Calculated properties

We ran PBEsol on r²SCAN geometries on a vanadium atom occupying a hafnium lattice site in hafnium nitride (Fm-3m) (element-rich limits at μ_i = μ_i(pure element) or where a vacancy formation energy reaches zero, other compounds neglected) (remark: not checked against measurements) and found that its solution energy of V under Hf-rich conditions, relative to bulk V is 1.43 eV and its solution energy of V under N-rich conditions, relative to bulk V is -0.46 eV.
We ran HSE06 on r²SCAN geometries on an interstitial metal atom, Zr, in a-SiN:H with hydrogen concentration of 20 at.% (net charge 0, mean of per-cell minimum-energy sites) (remark: not checked against measurements; the glass is a bond-switching model; the guest binds to a flaw of the glass in some cells) and found that its solution energy relative to a free zirconium atom is -6.29 eV.
When O at a vacancy trap on the B sublattice of niobium diboride (P6/mmm) (O coordinated by 1 B, vacancy formation energy included, O referenced to gas-phase O2 and removed B to elemental B) is calculated with PBEsol on rescaled r²SCAN geometries (remark: not checked against measurements; the real crystal is probably full of vacancies, unlike this ideal one), the solution energy without ZPE correction is 1.05 eV and the impurity solution energy after r2SCAN zero-point correction is 1.08 eV.
We ran DFT-r2SCAN on the point defect Cd_Al in titanium aluminum carbide Ti2AlC (P63/mmc) (remark: not checked against measurements) and found that its Cd impurity formation energy, referenced to bulk Cd and bulk Al is 0.91 eV.
When an additional iridium atom in the amorphous La2Hf2O7 matrix (in charge state +1, E_F = (E_VBM + E_CBM)/2, averaged over the most favourable site per cell) is calculated with DD-PBE0 on r²SCAN geometries (remark: not checked against measurements; a learned potential made the glass), the solution energy relative to a free iridium atom is -4.15 eV.
When one Ar atom in Ga2O3 in non-crystalline form (energetically preferred site in one glass model, centered 2.38 Å from the nearest atom of the unperturbed network, closest approach Ar–O at 2.64 Å) is calculated with r²SCAN on r²SCAN+rVV10 geometries (remark: not checked against measurements; a learned potential made the glass), the insertion energy (from the gas phase, negative when bound) is 1.05 eV.
When the point defect F_i in hafnium diboride (P6/mmm) (most stable position, F coordination: 3 Hf + 8 B, F precursor: HF, by-product: H2) is calculated with RPBE on rescaled r²SCAN geometries (remark: not checked against measurements), the solution energy without ZPE correction is 6.30 eV and the impurity solution energy after r2SCAN zero-point correction is 6.29 eV.
When the point defect Ir_i in titanium aluminum nitride TiAlN2 (I41/amd) (alloy with an ordered atomic arrangement) is calculated with PBEsol on r²SCAN geometries (remark: not checked against measurements), the dissolution energy of Ir, referenced to bulk Ir is 9.39 eV.